[PBEsol] YZnPS, Se on the S site in a sheet, 1 in 8: electron affinity = 5.20 eV
[PBEsol] Ti₂FePtSb₂ [I-42d] (remark: doubtful): CBM effective mass = 0.65 m_0
[HSE12s] ZrTi₂Pt₃Si₃ [P3m1]: theoretical band gap = 1.59 eV
[PBEsol] PtPdNi₂ [R-3m]: heat of formation = 0.08 eV per atom
[r²SCAN] FeW7B4 [C2/m], close pair: density of states within about 0.4 eV of the Fermi energy = 0.454 states/eV per atom, spin polarisation in the vicinity of the Fermi level = -12.20 %, total magnetic moment per cell = 4.803 μB, largest local spin magnetic moment μ_spin = 2.587 μB, pair association energy (negative favors association) = 0.004 eV
[HSE06] Ni₂CuAl₃ [P4/mmm], Mn on the Cu site, 1 in 4 (remark: doubtful): ΔE_sub = 0.66 eV
[r²SCAN] Ir2Si [Fm-3m], (111) surface, 12.9 Å film: electron work function = 5.26 eV
[MACE-MPA-0 (machine-learned potential)] Cu₂ZnSnSe₂Te₂ [Fmm2]: cell volume per atom = 26.8 A^3/atom
[BEEF-vdW] TiV2 [I4/mmm], (110) surface, 6.4 Å film: electron work function = 4.77 eV
[r²SCAN] Ta3Nb4Fe [P4/mmm], Mo substituting for Nb (14-fold site), 1 in 16: density of states within about 0.4 eV of the Fermi energy = 1.056 states/eV per atom, spin polarisation in the vicinity of the Fermi level = 2.93 %, total magnetic moment per cell = 3.1 μB, largest local spin magnetic moment μ_spin = 2.005 μB
[r²SCAN] Y₂Pd₃RhGe₄ [P-4m2]: a-axis lattice constant = 4.082 angstrom, c = 10.80 angstrom
[r²SCAN] ScCo₄Al₈ [Immm], Pb on the Al site (next to 5 Al, 4 Co and 1 Sc), 1 in 16: density of states within about 0.4 eV of the Fermi energy = 0.636 states/eV per atom
[PBEsol] DyCo2Si2 [I4/mmm]: net magnetization = 0.99 μB per atom
[r²SCAN] ScIn₃Al₃N₇ [Cm]: cell volume per atom = 13.0 A^3/atom
[r²SCAN] HgHfTiAg [Cmm2]: cell volume per atom = 19.2 A^3/atom
[LDA] bulk Janus 2H-MoSSe, two-dimensional crystal, 2 layers: cleavage energy Ecl = 0.35 J/m^2
[r2SCAN+rVV10] Sc₃In₃Al₂N₈ [P3m1], neutral Al interstitial, 32-atom cell, from the pure elements: E_form = 4.32 eV
[PBEsol] BaCrO₄(100) [Pnma], 4.5 Å film: electron affinity = 3.83 eV
[r²SCAN] SrMg₅In₂ [Immm], Sn on the In site, 1 in 6: a-axis lattice constant = 4.552 angstrom, unit cell dimension b = 8.526 angstrom, c = 10.97 angstrom, average distance from the dopant site to its 7 nearest neighbors = 2.964 angstrom, change in average atomic volume = -0.272 %
[PBEsol] YbCuSb(11-20) [P6₃mc], 4.5 Å film: E_surf = 0.94 J/m^2
[r²SCAN] Sc₂Pt₇RhIn₆ [Pm] (remark: doubtful: the cell and its end members may not have kept one structure): enthalpy of mixing ΔH_mix from the R-3m end members ScRh₄In₃ and ScPt₄In₃ = 5.739 meV atom⁻¹
[rev-vdW-DF2] Sb₄SeTe₅ [P2/m], two-dimensional crystal, 2 layers: VBM depth below vacuum = 5.01 eV
[PBEsol] NpCo₂ [Fd-3m], Ni on the Co site, 1 in 16: ΔE_sub = 0.01 eV
[r2SCAN+rVV10] Re₂SeTe₃ [P-1], neutral Re-on-Se antisite defect, 36-atom cell: theoretical widest gap in the density of states around EF = 0.520 eV, theoretical E_LUMO − E_HOMO = 0.520 eV